Simulation summary

the reaction Ru(CO)4* → Ru(CO)3* + CO* on Ru(0001) precovered with 7.9 O per nm², 1.02 nm² cell / RPBE//rev-vdW-DF2 (remark: this method puts whole depositions too far uphill) / ΔE_rxn (species adsorbed separately): -0.37 eV
clean (110) surface of molybdenum, reaction [C8H17S]* + MoCl5 → Cl* + [C8H17S]MoCl4* at a full inhibitor layer of 1-octanethiol (bound by OctSH → C8H17S* + ½ H2; 5.9 per nm²), less one molecule per cell,, A = 1.54 nm² per cell / optB88-vdW//r2SCAN+rVV10 (remark: not checked against measurements; the reference layer relaxed to a lower form) / final-state energy with products adsorbed, relative to reactants at infinite separation: -3.50 eV / reaction energy from the separated reactants to the separated products: 1.24 eV
a-SiO2 with an OH site density of 4.1 sites/nm², reaction O-H* + MoO2Cl2 → O-MoO2Cl* + HCl at a full inhibitor layer of butyltrihydroxysilane (bound by Si(nBu)(OH)3 + H* → SiC4H11O2* + H2O; 2.8 per nm²), A = 1.45 nm² per cell / r2SCAN+rVV10 (remark: not checked against measurements; one patch of a glass that a learned potential made; the slab has a lower form) / final-state energy with products adsorbed, relative to reactants at infinite separation: 0.17 eV